Simulation summary

GaMn$_4$Ge [Cmcm, #63] by optPBE-vdW (remark: doubtful: it includes the strain energy of another functional's geometry) => formation energy referenced to the I4/mmm phases of Mn$_2$Ge and Mn$_2$Ga 8.262 meV per atom
2H-VS$_2$, scandium substituting for vanadium (Sc$_{\mathrm{V}}$), 1 in every 8 substituted by vdW-DF-C09 (remark: doubtful: it includes the strain energy of another functional's geometry) => substitutional energy -0.17 eV
ZrIn$_2$Se$_3$ [P2$_1$/m, #11] by rVV10 => atomic volume 28.3 Å³/atom
312 MAX phase Zr$_3$C$_2$Sn, hafnium substituting for zirconium (Hf$_{\mathrm{Zr}}$) (3-fold site), 1 in every 18 substituted by DFT-PBEsol => DOS within ~0.4 eV of E$_F$ 0.266 states/eV per atom
Zn$_9$Sc$_2$Ca [C2/m, #12], gold substituting for zinc (Au$_{\mathrm{Zn}}$) (site 2 of 3), 1 in every 27 substituted by DFT-r2SCAN => substitutional energy -0.54 eV
Bi$_3$Sr$_2$ [Pnna, #52], neutral oxygen interstitial (O$_{\mathrm{i}}$), supercell of 40 atoms by DFT-r2SCAN => max. displacement of host atoms 0.487 Å
Ge2SiC [Pm], P substituting for Si (next to 3 C), 1 in 6 by DFT-r2SCAN => substitutional energy 1.69 eV
ordered In$_{1.5}$Ga$_{1.5}$Se$_4$ [R-3m, #166], neutral gallium-on-selenium antisite defect (Ga$_{\mathrm{Se}}$) (next to 2 Ga and 2 In), 28 atoms per supercell, pure elements as reference by MS-B86bl (remark: doubtful: it includes the strain energy of another functional's geometry) => formation energy E$_f$ 0.95 eV
PtRhCa$_6$ [Amm2, #38] by r2SCAN+SOC => DOS within ~0.4 eV of E$_F$ 0.563 states/eV per atom
HgAl2Se2Te2 [C2] by DFT-r2SCAN => atomic volume 29.6 Å³/atom
Pd9GaSn2 [P4/mmm] by HISS => DOS within ~0.4 eV of E$_F$ 0.391 states/eV per atom, shear modulus (VRH average) 55.34 GPa, Young's modulus (Voigt–Reuss–Hill average) 149.7 GPa, stiffness matrix element C11 218.6 GPa, stiffness matrix element C12 146.1 GPa, stiffness matrix element C13 142.8 GPa
monoclinic Ga$_2$S$_3$ [Cc, #9], manganese substituting for gallium (Mn$_{\mathrm{Ga}}$) (site 1 of 2), 1 in every 24 substituted by DFT-r2SCAN => net spin magnetic moment per cell 4 μB, largest single-site spin moment (m$_{max}$) 3.980 μB
Pd$_7$MgSb$_2$As$_2$ [C2/m, #12], lead substituting for arsenic (Pb$_{\mathrm{As}}$), 1 in every 8 substituted by DFT-HSE06 (remark: doubtful) => substitutional energy 0.75 eV
W3VS7Te [P3m1], neutral W vacancy (site 3 of 3), 36-atom cell, from the pure elements by MS0 (remark: doubtful: it includes the strain energy of another functional's geometry) => formation energy E$_f$ 5.86 eV
RhTeBr [P3m1] by PET-OMat-S+D3(BJ) (machine-learned potential) => minimum optical phonon frequency ω$_{min}$ at the Γ point (imaginary modes negative) 111.2 1/cm
ordered Cd$_{0.75}$Zn$_{0.25}$S$_{0.25}$Te$_{0.75}$(11-20) surface [R3m, #160], 8.8 Å thick by optPBE-vdW => CBM depth below vacuum 4.19 eV
TaSe2 [P-6m2], Pt substituting for Ta (site 1 of 3), 1 in 16 by optB88-vdW (remark: doubtful: the cells may differ in a second way, such as a distortion that only some of them made, so their differences needn't come from the stated change) => DOS within ~0.4 eV of E$_F$ 0.534 states/eV per atom
B20 CoSi, manganese substituting for silicon (Mn$_{\mathrm{Si}}$), 1 in every 16 substituted by r2SCAN+rVV10 => substitutional energy 1.12 eV
wurtzite InN(10-10) surface, 12.3 Å thick by DFT-PBEsol => specific surface energy 1.36 J/m²
MnAl, (100) film, about 8 Å thick (on the ordered crystal's own axes), with Sn for the outermost Al by DFT-r2SCAN (remark: doubtful) => work function 4.34 eV
Pt$_2$Hf$_3$Sc [Pmc2$_1$, #26] by DFT-HSE06 => calculated energy band gap 0.00 eV
ErNa$_3$Cl$_6$ [P2$_1$/c, #14] by DFT-HSE06 => largest single-site spin moment (m$_{max}$) 2.959 μB
ordered Ga$_{0.2}$Al$_{0.8}$P$_{0.2}$As$_{0.8}$(100) surface [Imm2, #44], 6.0 Å thick by HSE12s+SOC => calculated E$_g$ (direct) 1.151 eV
CaFe2SiP [I4mm], neutral Ca vacancy, 25-atom cell, from the pure elements by DFT-HSE06 (remark: doubtful: it includes the strain energy of another functional's geometry) => formation energy E$_f$ -4.57 eV
Mg4Au3Ga [P4/mmm], (110) surface, 4.6 Å film by DFT-HSE06 => calculated energy band gap 0.00 eV
CdAs$_2$(100) surface [P4$_1$2$_1$2, #92], 8.4 Å thick by DFT (LDA) => CBM depth below vacuum 4.54 eV
AlNiCoFe [F-43m, #216], neutral aluminum-on-iron antisite defect (Al$_{\mathrm{Fe}}$), 32 atoms per supercell, pure elements as reference by DFT-PBEsol => formation energy E$_f$ -1.20 eV
ordered ScTe$_{0.5}$Se$_{0.5}$ [P-6m2, #187] by r2SCAN+rVV10 => DOS within ~0.4 eV of E$_F$ 0.696 states/eV per atom
ZrTi3C2S2 [P3m1] by AM05 => DOS within ~0.4 eV of E$_F$ 0.293 states/eV per atom
Ga$_2$PdHf(100) surface [Pnma, #62], 16.3 Å thick by DFT-r2SCAN => calculated energy band gap 0.00 eV
NbW3 [Fm-3m], (110) surface, 4.5 Å film by MS-PBEl => calculated energy band gap 0.00 eV
ordered AlAs$_{0.5}$Sb$_{0.5}$ [Cm, #8] by DFT-HSE06 => DOS within ~0.4 eV of E$_F$ 0.243 states/eV per atom